Computed values

## Na2ZnSi2O6 in C2/c, No. 15
HSE06 hybrid DFT results
calculated E_gap: 5.53 eV

## NaClF2 in R-3m, No. 166
HSE06 hybrid DFT results
calculated E_gap: 4.20 eV

## MnTiVSe4 in Cm
HSE06 hybrid DFT results
calculated E_gap: 0.88 eV

## Ag4CdCl8 (silver cadmium chloride) in R-3, No. 148
HSE06 hybrid DFT results
calculated E_gap: 0.00 eV

## KYC8O8 in P4/mcc, No. 124
HSE06 hybrid DFT results
calculated E_gap: 3.71 eV

## Fr6I2Cl3 in C2/m, No. 12
HSE06 hybrid DFT results
calculated E_gap: 0.00 eV

## Tl3MoBr7 (thallium molybdenum bromide) in Cm, No. 8
HSE06 hybrid DFT results
calculated E_gap: 0.25 eV

## AcFePtO6 (actinium iron platinum oxide) in P312, No. 149
r2SCAN+U results
calculated E_gap: 0.63 eV